Calculated properties

1. Ga$_3$AlO$_6$ (space group Cm), (010)-plane biaxial strain: -1.5%: DFT (LDA) electron effective mass m* 0.28 m0
2. CdAlGaS$_4$ (space group I$\bar{4}$), (110)-plane biaxial strain: -2%: rev-vdW-DF2 electron effective mass m* 0.23 m0
3. CaBe3O8 (space group R-3): DFT (LDA) electron effective mass m* 1.15 m0
4. cubic cesium thallium trichloride (space group Fm$\bar{3}$m): PBEsol+D3 electron effective mass m* 0.21 m0
5. Ge2SnSiO8 (space group Immm), -0.8% biaxial strain in the (010) plane: DFT-PBEsol electron effective mass m* 0.27 m0
6. In$_2$GaAlP$_4$ (space group Cm): r²SCAN+D3(BJ) electron effective mass m* 0.15 m0
7. Ga$_3$AlP$_4$ (space group R3m), (0001)-plane biaxial strain: +2.4%: DFT-PBE electron effective mass m* 0.19 m0
8. Ba$_2$SnTiO$_6$ (space group P4/mmm), (001)-plane biaxial strain: -3%: TPSS (remark: doubtful) electron effective mass m* 0.65 m0